First-principles data

[harmonic transition-state theory on RPBE//rev-vdW-DF2] Mo(CH2CHCH2)(CO)* dissociation into Mo(CH2CHCH2)* and CO* on Mo(321) (remark: the saddle has no imaginary mode on a rigid slab): log10 k_fwd (s⁻¹) at 200 °C = 5.0, log10 k_fwd (s⁻¹) at 300 °C = 6.4, log10 k_fwd (s⁻¹) at 400 °C = 7.3, log10 kb (s⁻¹ per site, unit coverages) at 300 °C = 8.8
[harmonic transition-state theory on optB88-vdW//rev-vdW-DF2] RuO3(OH)(a) + H(a) → RuO3(a) + H2O(a) on CsCl-type RuSi(110) (Ru/Si-terminated) (remark: the same calculation in rev-vdW-DF2 missed its lab check on barriers; the saddle is only one stage's, and another may be higher; DFT didn't follow the whole path; a reactant or product has no intact minimum): log10(kf/s⁻¹) at 200 °C, per site at unit coverages = -10.5, log10(kf/s⁻¹) at 300 °C, per site at unit coverages = -6.3, log10(kf/s⁻¹) at 400 °C, per site at unit coverages = -3.4
[harmonic transition-state theory on r²SCAN+rVV10//rev-vdW-DF2] reaction Sc(Cp)* → Sc(cyclo[CCHCHCHCH])* + H* on Al/Sc-terminated Al3Sc(111) precovered with 13.8 Al per nm², simulation cell of 1.16 nm² in the surface plane (remark: the same calculation in rev-vdW-DF2 missed its lab check on clean surfaces' barriers): log10 k_fwd (s⁻¹) at 200 °C = -3.8, log10 k_fwd (s⁻¹) at 300 °C = -1.0, log10 k_fwd (s⁻¹) at 400 °C = 1.0
[harmonic transition-state theory on RPBE//rev-vdW-DF2] WOF4* + Si* → WOF3* + SiF* on W(110): log10(kf/s⁻¹) at 200 °C, per site at unit coverages = 7.4, log10(kf/s⁻¹) at 300 °C, per site at unit coverages = 8.4, log10(kf/s⁻¹) at 400 °C, per site at unit coverages = 9.1, log10 kb (s⁻¹ per site, unit coverages) at 300 °C = -3.4
[harmonic transition-state theory on RPBE//rev-vdW-DF2] reaction Ru(PhEt)(chd)* + O* → Ru(cyclo[C(CHCH3)CHCHCHCHCH])(chd)* + OH* on Ru(0001), PhEt: ethylbenzene, chd: 1,3-cyclohexadiene: log10(kf/s⁻¹) at 200 °C, per site at unit coverages = -1.9, log10(kf/s⁻¹) at 300 °C, per site at unit coverages = 0.7, log10(kf/s⁻¹) at 400 °C, per site at unit coverages = 2.6, log10 kb (s⁻¹ per site, unit coverages) at 300 °C = -5.8
[harmonic transition-state theory on RPBE//rev-vdW-DF2] reaction Ir(acac)(CO)2* + O* → Ir(acac)(CO)* + CO2* on Ir(111), acac: acetylacetonate (remark: the saddle is only one stage's, and another may be higher; DFT didn't follow the whole path): log10(kf/s⁻¹) at 200 °C, per site at unit coverages = -9.9, log10(kf/s⁻¹) at 300 °C, per site at unit coverages = -6.1, log10(kf/s⁻¹) at 400 °C, per site at unit coverages = -3.4, log10 kb (s⁻¹ per site, unit coverages) at 300 °C = -8.4
[harmonic transition-state theory on RPBE//rev-vdW-DF2] the reaction TaCl5* → TaCl4* + Cl* on Si-terminated TaSi2(10-12): log10 k_fwd (s⁻¹) at 200 °C = 10.6, log10 k_fwd (s⁻¹) at 300 °C = 11.1, log10 k_fwd (s⁻¹) at 400 °C = 11.4, log10 kb (s⁻¹ per site, unit coverages) at 300 °C = 6.6, log10 of the probability of reaction per surface impingement from the gas at 300 °C = -7.5
[harmonic transition-state theory on r²SCAN+rVV10//rev-vdW-DF2] reaction hfac* + HI* → Hhfac* + I* on Rh(111), Hhfac: hexafluoroacetylacetone (enol), hfac: hexafluoroacetylacetonate (remark: the same calculation in rev-vdW-DF2 missed its lab check on barriers; a lower minimum lies just before the saddle; the slab's lower magnetic state isn't used): log10(kf/s⁻¹) at 200 °C, per site at unit coverages = 13.0, log10(kf/s⁻¹) at 300 °C, per site at unit coverages = 12.9, log10(kf/s⁻¹) at 400 °C, per site at unit coverages = 12.7
[harmonic transition-state theory on r²SCAN+rVV10//rev-vdW-DF2] reaction step NiCl2* + Al(N(CH3)2)3* → NiCl* + Al(N(CH3)2)3Cl* on NiAl(110) with both Al and Ni in the terminating layer (remark: the same calculation in rev-vdW-DF2 missed its lab check on barriers; only an estimate, as no saddle converged): log10(kf/s⁻¹) at 200 °C, per site at unit coverages = -0.4, log10(kf/s⁻¹) at 300 °C, per site at unit coverages = 1.6, log10(kf/s⁻¹) at 400 °C, per site at unit coverages = 3.1, log10 kb (s⁻¹ per site, unit coverages) at 300 °C = 7.2
[harmonic transition-state theory on optB88-vdW//rev-vdW-DF2] *CH2NH → *CH2 + *NH on the Si-terminated (110) facet of Mo3Si (remark: the same calculation in rev-vdW-DF2 missed its lab check on barriers): log10 k_fwd (s⁻¹) at 200 °C = 0.0, log10 k_fwd (s⁻¹) at 300 °C = 2.4, log10 k_fwd (s⁻¹) at 400 °C = 4.1, log10 kb (s⁻¹ per site, unit coverages) at 300 °C = -0.7, log10 of the probability of reaction per surface impingement from the gas at 300 °C = -1.6
[harmonic transition-state theory on optB88-vdW//rev-vdW-DF2] the reaction SiH2OH* → SiHOH* + H* on Si-terminated hexagonal MoSi2(10-11) (remark: the same calculation in rev-vdW-DF2 missed its lab check on barriers; the surface itself rearranges; no saddle was found on the path): log10 k_fwd (s⁻¹) at 200 °C = 12.5, log10 k_fwd (s⁻¹) at 300 °C = 12.9, log10 k_fwd (s⁻¹) at 400 °C = 13.1
[harmonic transition-state theory on r²SCAN+rVV10//rev-vdW-DF2] the reaction Ni(iPr-dad)2* → Ni(CH3CH(CH2)NCHCHNCH(CH3)CH3)(iPr-dad)* + H* on Ni-terminated δ-Ni2Si(100) (axes b < a < c), iPr-dad: 1,4-diisopropyl-1,4-diazabutadiene (remark: the same calculation in rev-vdW-DF2 missed its lab check on barriers; may include the slab's own magnetism; the barrier may be too low, as DFT didn't follow the whole path): log10 k_fwd (s⁻¹) at 200 °C = 2.3, log10 k_fwd (s⁻¹) at 300 °C = 4.1, log10 k_fwd (s⁻¹) at 400 °C = 5.4